First-principles data

aqueous [Cu(OH)4]⁻, square planar, singlet by ωB97M-V/SMD//B3LYP-D4 with no outer waters → Wiberg bond order from Cu to hydroxide 0.38